Compound, Case, Theory, Remark, Shortest bond length Si-C [Å], Longest bond length Si-C [Å], Bond length Si-O (to the adsorbate) [Å]
"4H-SiC (11-20), clean", "surface Si atom (bonded to 3 C, and to O of the adsorbate; level with the adsorbate-free surface's top heavy atom) beside intact adsorbed acetic acid, at a coverage of 0.93/nm²", r²SCAN+rVV10, "at best metastable, as a reacted form is lower", 1.81, 1.93, 1.69